First-principles data

When the elementary step C2* → 2C* on the (110) facet of W is calculated with r2SCAN+rVV10//rev-vdW-DF2 (remark: the same calculation in rev-vdW-DF2 missed its lab check), the activation energy from the adsorbed reactant is 1.94 eV.
When CHCHCHCHCC* dissociation to CCHCHCHCC* + H* at the (111) surface of molybdenum is calculated with rev-vdW-DF2 (remark: this method missed its lab check), the activation energy from the adsorbed reactant is 0.14 eV.
We ran r2SCAN+rVV10//rev-vdW-DF2 on the reaction Ir(CH3C(O)CHC(CH2)O)(acac)* → Ir(acac)* + CH3C(O)CHC(CH2)O* on Al/Ir-terminated IrAl(110) (acac: acetylacetonate) (remark: the same calculation in rev-vdW-DF2 missed its lab check; the barrier may be far too high, as the path may not begin at the reactant's lowest pose; DFT didn't follow the whole path) and found that its activation energy from the adsorbed reactant is 1.70 eV.
When the reaction cyclo[C(CCH2)CHCHCHCH]* → cyclo[C(C)CHCHCHCH]* + CH2* on Ni-terminated δ-Ni2Si(100) (axes b < a < c) is calculated with r2SCAN+rVV10//rev-vdW-DF2 (remark: the same calculation in rev-vdW-DF2 missed its lab check), the activation energy from the adsorbed reactant is 1.24 eV and the transition-state energy relative to the gas-phase reactant is -2.10 eV.